Mn_Si at the coincidence-site interface between C54 TiSi2(001) and bilayer graphene, 1 solute per 0.59 nm² of interface area, 1:4 surface unit-cell matching, 0.1° relative rotation, graphene strains -2.8% and -3.4%, a ≤ b ≤ c axis order
functional: r2SCAN+rVV10
remark: not checked against measurements; an idealized interface, with no sites tried inside the graphene
E_seg at the most stable segregation site, relative to a substitutional site in bulk TiSi2 (negative if bound): -1.83 eV

Zn4SeS3 [#215], Ta_Zn defect, chemically ordered alloy, elemental reservoirs (Δμi = 0 for all species)
functional: r2SCAN with HSE06 band edges
remark: not checked against measurements
defect formation enthalpy with the Fermi energy at midgap: 2.09 eV
favored charge state for the Fermi level at the gap center: 1 e

TaN(001)/a-Al2O3/TaN(001) (+4.8 O/nm²), added F atom (bonded to 1 Al at 1.91 Å and 1 Ta at 2.21 Å with an angle of 173°; 2.1 Å into the amorphous Al2O3 from the electrode's outer plane) at F on O's site (2.1 Å into the amorphous Al2O3 from the electrode's outer plane) in a stack
functional: LAK ΔSCF on r2SCAN geometries
remark: atoms' shifts narrowly missed their lab check; one small model of the interface; the stack has a lower, rebuilt form; the oxide's binding energies are probably too high
F 1s BE (vs. EF, calibrated to one measured line): 686.54 eV

gaseous Se(NEtMe)2, name: bis(ethylmethylamido)selenium
functional: G0W0@ωB97X-D3(BJ)//ωB97X-D3(BJ)
EB of occupied level 7 (numbered from the HOMO, degenerate levels grouped): 12.7 eV
EB of occupied level 8 (numbered from the HOMO, degenerate levels grouped): 13.1 eV
EB of occupied level 9 (numbered from the HOMO, degenerate levels grouped): 13.5 eV
EB of occupied level 10 (numbered from the HOMO, degenerate levels grouped): 14.0 eV
EB of occupied level 11 (numbered from the HOMO, degenerate levels grouped): 14.6 eV
EB of occupied level 12 (numbered from the HOMO, degenerate levels grouped): 14.9 eV

O_i near the a-HfO2/a-InGa3Zn2O8 interface, 3.4 Å from interface 2 in a-HfO2, coordinated by 2 Hf and 1 O in the +2 charge state and by 3 Hf in the -2 charge state
functional: TASK
remark: one site in one model; the defect moves or rebonds away from this site; its depth differs with its charge; the same calculation in HSE06 missed its lab check
disproportionation energy U_eff for 2 D^q → D^(q+1) + D^(q−1), q = -1: -0.40 eV

isolated In adatom at the A-type step (square microfacet) of Pd(111)
functional: RPBE
remark: the same calculation in r2SCAN+rVV10 missed its lab check on metal adatoms; the slab's magnetism may be an artefact
ΔE_ads at the bottom of the step, from the free atom (negative for exothermic adsorption): -3.693 eV

gas-phase reaction Ti(NiPr2)(OMe)3 → Ti(OMe)3 + NiPr2
functional: PBE0-D3(BJ)
remark: not checked against measurements
ΔS of reaction at T = 298 K and p = 1 bar: 207 J/(mol K)

CH3CH2CH2CH2* → CH3CH2CH2CH* + H* on Rh(100)
functional: harmonic transition-state theory on rev-vdW-DF2
remark: this method missed its lab check on barriers
log₁₀ of the forward rate constant kf (s⁻¹) at 200 °C: 10.7
log₁₀ of the forward rate constant kf (s⁻¹) at 300 °C: 11.1
log₁₀ of the forward rate constant kf (s⁻¹) at 400 °C: 11.4
common logarithm of the rate constant of the back reaction in s⁻¹ per site, at 300 °C and unit coverages: 7.5

RuHCl3(ads) → RuCl3(ads) + H(ads) on RuAl(110) with mixed Al/Ru termination
functional: rev-vdW-DF2
remark: this method missed its lab check
ETS − EIS, with the adsorbed reactant as initial state: 0.33 eV

bilayer of WSiGeN4 (N-Ge-N-W-N-Si-N from the bottom) on WSi2N4 in AbBcBbA CbBaBbC stacking, stacking listed bottom to top, anions in uppercase, layers strained to a common in-plane lattice constant
functional: DFT (LDA)
remark: not checked against measurements
E − E(AbBcBbA BaAcAaB): 39.69 meV per unit cell
vertical separation between the closest atomic planes of neighboring layers: 3.099 angstrom
potential step ΔV (upper minus lower vacuum): 516.2 mV
interlayer shear mode frequency in the rigid-layer approximation: 6.4 cm⁻¹
rigid-layer breathing mode frequency: 19.6 cm⁻¹

amorphous oxide of Ga and Zn in the atomic ratio 1:1, O atom (of a hydroxyl; neighbours Zn at 1.95 Å (which has 4 O), Zn at 1.95 Å (4 O), Zn at 2.35 Å (4 O); H at 0.970 Å; 0.97 Å from the defect) at interstitial H (charge +1; as a hydroxyl; nearest metals Zn at 2.3 Å, Zn at 2.4 Å, Zn at 2.5 Å, Zn at 2.8 Å and Zn at 3.2 Å), 1 eV broadening applied, energy calibrant: measured ZnO peak
functional: LAK with a full core hole on r2SCAN geometries
remark: such values missed their lab check; a learned potential made the glass
photon energy at which the O K-edge absorption cross section first reaches 0.25 Mb: 533.59 eV
centre of gravity of the oxygen K-edge X-ray absorption spectrum over 528–548 eV: 539.20 eV
oxygen K-edge absorption peak energy (1st of 2 peaks): 536.7 eV
energy of the 2nd of 2 peaks in the O K-edge XANES: 547.2 eV

amorphous phase of In-Ga-Zn-O with 1:1:4 cation stoichiometry, O atom (bonded to 1 In, 1 Ga and 1 Zn; 3.29 Å from the defect) at an O vacancy (charge 0; the missing O was bonded to 3 Zn; nearest metals Zn at 1.6 Å, Zn at 1.7 Å, Zn at 2.1 Å, Zn at 3.0 Å and Zn at 3.0 Å)
functional: DFT-r2SCAN
remark: not checked against measurements; a learned potential made the glass; with the core hole its sign may differ
initial-state O 1s core-level binding energy shift relative to the O average in the defect-free film: 0.12 eV
initial-state O 1s core-level binding energy shift relative to the same atom in the defect-free structure: -0.10 eV

hexagonal La2O3, Ge_La-N_O associate, charge +3, spin 1/2, on the O site with 4 La at a mean 2.39 Å, about C1 symmetry, nucleus: La with 7 O at 2.39 to 2.75 Å, 5.37 Å from the atom with the most spin
functional: DFT-HSE06
atomic spin population (Voronoi partitioning): 0.001 electrons
l = 1 component of the spin population in the atom's PAW sphere: 0.001 electrons

amorphous oxide of In and Zn in the atomic ratio 1:5, O atom (bonded to 4 Zn; 3.79 Å from the defect) at an O vacancy holding two H (charge 0; as two H on metals; the missing O was bonded to 2 In and 2 Zn; nearest metals Zn at 2.1 Å, Zn at 2.1 Å, In at 2.2 Å, In at 2.8 Å and Zn at 3.2 Å)
functional: DFT-r2SCAN
remark: not checked against measurements; a learned potential made the glass; with the core hole its sign may differ
initial-state O 1s core-level binding energy shift relative to the O average in the defect-free film: -0.15 eV
initial-state O 1s core-level binding energy shift relative to the same atom in the defect-free structure: -0.17 eV

gas-phase dissociative ionization e⁻ + WOCl4(thf) → WOCl3(thf)⁺ + Cl + 2 e⁻, thf: tetrahydrofuran
functional: B2GP-PLYP-D3(BJ)//ωB97X-D3(BJ)
remark: not checked against measurements
thermochemical threshold at 0 K: 9.97 eV

amorphous oxide of In and Zn in the atomic ratio 2:1, In atom (bonded to 5 O and 1 H; to 5 O without the defect; 1.93 Å from the defect) at an O vacancy with one H 2.5 Å away (charge -1; as H on metal; the missing O was bonded to 4 In; the metals nearest to the vacant site are In at 1.6 Å, In at 1.9 Å, In at 2.4 Å, In at 2.6 Å and Zn at 3.6 Å)
functional: DFT-r2SCAN
remark: such values missed their lab check, which had only other elements; a learned potential made the glass; it may ionize in a larger cell; metals trap two of the electrons, and in HSE06 such forms are almost never as stable as charge +1
¹¹⁵In quadrupole coupling C_Q (eQV_zz/h): 198 MHz
EFG tensor asymmetry: 0.75

ScHCl2 + SiH4 → ScH2Cl + SiH3Cl (gas-phase ligand exchange)
functional: r2SCAN-D4//ωB97X-D3(BJ)
remark: not checked against measurements
reaction enthalpy ΔHr (298 K): 148.0 kJ/mol

polar orthorhombic (Pca21) HfO2 with Ti on 12.5% of the cation sites, (111) film at 0% biaxial strain, one quasi-random Hf28Ti4O64 cell, uniform polarization reversal with the polar and spacer layers swapping roles
functional: r2SCAN+rVV10
mean distance moved by the anions relative to the cations: 0.561 angstrom
Z* of an anion averaged over its travel: -1.95 e

Ni3Si [#221], V_Si–P complex, P at a site neighboring 12 Ni
functional: RPBE on rescaled r2SCAN geometries
remark: not checked against measurements; the small cell strains the interstitial, raising its energy
vacancy trapping energy of interstitial phosphorus neglecting zero-point energy (positive when trapping is favorable): 5.12 eV
energy released when the vacancy captures an interstitial P atom (positive if exothermic, with r²SCAN zero-point correction): 5.16 eV

a Si dangling bond (backed by three Si) with added F near the interface of HfSiO4 on Si(001), 0.7 Å into the Si from interface 1, the upper (001) face of Si against HfSiO4
functional: DFT-HSE06
remark: one site in one model; the site was built around H, so may be tight; a lower structure may be missing; not checked against measurements
F binding energy for a Fermi level at the top of the Si valence band, measured from interstitial F lying 8.0 Å into the Si (positive means bound): 2.19 eV
Eb (relative to F_i at 8.0 Å depth in Si, EF = EV + Eg/2 of Si, positive if bound): 2.87 eV
binding energy relative to interstitial F at a depth of 8.0 Å in the Si (positive if bound) with the Fermi level at the Si conduction band minimum: 2.65 eV

crystalline BP (F-43m) containing 6.25 Sn_B impurities per hundred B sites (2.7×10²¹ cm⁻³), neutral dopants on a regular lattice, r2SCAN cell of the dopant-free crystal, SOC off
functional: HSE06 on r2SCAN geometries
remark: this method missed its lab check
calculated doping-induced change in the separation of the host-like conduction and valence band edges: -0.362 eV

uncovered (111) face of platinum, N atom (in N2; bonded to N, and to Pt of the surface) of reacted N2O (split into N2 (on Pt) and O (on Pt)), at a coverage of 0.94/nm²
functional: r2SCAN ΔSCF on r2SCAN+rVV10 geometries
remark: other products may be lower
N 1s binding energy (referenced to the Fermi level, calibrated to one measured line): 400.78 eV

hydrolysis of the Si–O bond in the SiO2 cluster model Si(OH)2F-OSiH3 by H2O in aqueous solution, extra explicit H2O: 6, medium: pure water, mechanism: associative
functional: ωB97M-V/SMD//B3LYP-D4
remark: this method missed its lab check
ΔE(IM3, adduct) relative to separated reactants: -20.9 kJ/mol
electronic energy of TS4 (Si–O bond cleavage) relative to the separated reactants: -19.7 kJ/mol
E_elec(PC) rel. to isolated reactants: -42.2 kJ/mol

Pd in place of one Al atom 2.7 Å below the Al-terminated γ-TiAl(110) surface, indices of the four-atom cell
functional: RPBE on rescaled rev-vdW-DF2 geometries
remark: the same calculation in rev-vdW-DF2 missed its lab check on pure metals
Pd_Al defect formation energy with chemical potentials from solid Pd and solid Al: -0.42 eV
seg. energy (ref. like site at depth 5.5 Å, negative favors this site): -0.10 eV

Hf [P63/mmc], interstitial F, under 1 bar each of HF and H2, if no compound forms
functional: DFT-r2SCAN
remark: not checked against measurements; beyond the dilute limit, so only a formal value
common logarithm of the equilibrium F-to-host atom ratio in solid solution at 100 °C: 11.1
common logarithm of the equilibrium F-to-host atom ratio in solid solution at 400 °C: 4.2
common logarithm of the equilibrium F-to-host atom ratio in solid solution at 800 °C: 1.1

rutile SnO2, Nb_Sn-Zn_Sn associate, charge +1, spin 1, about C1 symmetry, nucleus: O with 2 Sn at 2.15 to 2.17 Å and 1 Zn at 2.32 Å, with the most spin
functional: DFT-HSE06
l = 1 component of the spin population in the atom's PAW sphere: 0.734 electrons

monoclinic HfO2, space group P21/c, doped with yttrium (12.5% of cation sites) and containing 3.12% compensating oxygen vacancies, in-plane cell vectors of the polar phase's (001) plane scaled by +2% biaxial strain, own orientation of lowest energy, one special quasi-random Hf28Y4O62 cell
functional: r2SCAN+rVV10
effective CN of Y: 6.5
average bond distance of Y to its bonded neighbors: 2.270 angstrom
effective CN of Hf: 6.5
average bond distance of Hf to its bonded neighbors: 2.120 angstrom
effective CN of O: 3.4
average bond distance of O to its bonded neighbors: 2.133 angstrom

gaseous BMe2F, name: fluorodimethylborane
functional: binary-encounter-Bethe (BEB) theory on G0W0 levels//ωB97X-D3(BJ)
remark: not checked against measurements
total ionization cross section at an incident electron energy of 100 eV: 8.83 Å²
total ionization cross section at an incident electron energy of 200 eV: 7.25 Å²
total ionization cross section at an incident electron energy of 500 eV: 4.37 Å²
total ionization cross section at an incident electron energy of 1000 eV: 2.68 Å²

amorphous oxide of In and Ga in the atomic ratio 2:1, O atom (bonded to 3 In and 1 Ga; 3.77 Å from the defect) at an O vacancy holding one H (charge +1; as H on metal; the missing O was bonded to 2 In and 1 Ga; nearest metals In at 1.9 Å, Ga at 2.0 Å, In at 2.5 Å, In at 3.4 Å and In at 3.4 Å)
functional: HSE06 on r2SCAN geometries
remark: such values missed their lab check; a learned potential made the glass
electric quadrupole coupling constant C_Q of the O-17 nucleus: -2.28 MHz

bare InAs(110), etch step *InCl + HCl(g) → *InCl-Cl + H (on 1 As), where Cl is shared with In (HCl splitting its H-Cl bond; once the site has reacted with 1 HCl), 1.57 nm² cell
functional: r2SCAN+rVV10
remark: not checked against measurements; a barrierless path may exist; the molecule first splits at other atoms
activation energy relative to an intermediate: 0.71 eV
relative TS energy (separated reactants = 0): -0.39 eV
ΔE‡_rev (from an intermediate): 0.54 eV

alpha-quartz SiO2, C_Si-C_Si associate, lowest-energy structure taken separately for each charge
functional: DFT-r2SCAN
remark: the supercell may bias an open shell's anisotropy; not checked against measurements
P_min (q = +1, EF at VBM), lowest principal value of the elastic dipole tensor Pij (P > 0 for expansion): -9.9 eV
intermediate principal value of the elastic dipole tensor (positive = expansive) for charge state +1, Fermi level at the VBM: -3.8 eV
largest principal value of the elastic dipole tensor in charge state +1 with the Fermi level at the VBM (positive for lattice expansion): -0.1 eV

Pt_Ni defect at a site 4.0 Å under the (111) surface of ferromagnetically ordered Ni
functional: rev-vdW-DF2
remark: this method missed its lab check on pure metals
Pt-on-Ni substitutional formation energy E_form with chemical potentials from the elemental solids (Ni ferromagnetic): -0.10 eV